Simulation summary

Task: estimate the r²SCAN result for W substituting for Rh at the Σ5 (310)[001] symmetric tilt grain boundary in RhAl with the CsCl structure (site of lowest segregation energy, one solute atom per 0.84 nm²).
Answer: smallest W-Al spacing around the W solute 2.68 Å, smallest W-Rh spacing around the W solute 2.89 Å, magnetic moment of the W solute (Hirshfeld) 0.00 Bohr magnetons and atomic volume of the W solute (Voronoi) 15.8 Å³

Q: What does r²SCAN give for W substituting for Cu at the (101)[010] symmetric tilt grain boundary in θ-CuAl2 (most stable site, one solute atom per 0.92 nm²) (remark: a lower structure of the clean boundary exists)?
A: The smallest W-Al spacing around the W solute is 2.53 Å, the smallest W-Cu spacing around the W solute is 2.56 Å, the Bader charge of the W solute is -3.55 e and the atomic volume of the W solute (Voronoi) is 13.3 Å³.